Simulation summary

Q: What does transition-state theory on optB88-vdW//r2SCAN+rVV10 (no better than guessing on published processes) give for the initial uptake of HfCl4 after the inhibitor iodoethane (100 Pa; a full layer wherever it stays) on bare Cu(111) versus amorphous HfO2 with 6.7 OH per nm² (precursor at 10 Pa) (remark: r2SCAN+rVV10 missed its lab check on sticking probabilities; first steps on ideal surfaces, not a film's selectivity; one patch of a glass that a learned potential made; the limits are for a further step that takes 1 s or no time; this approach missed its lab check on selectivity; uptake on HfO2 may be too high)?
A: The lower limit of log10 of the uptake-rate ratio Cu(111)/HfO₂ at 150 °C is -8.1, the lower limit of log10 of the uptake-rate ratio Cu(111)/HfO₂ at 250 °C is -9.5, the orders of magnitude by which uptake on Cu(111) is faster than on HfO₂ at 150 °C, upper limit is 0.0 and the orders of magnitude by which uptake on Cu(111) is faster than on HfO₂ at 250 °C, upper limit is 0.1.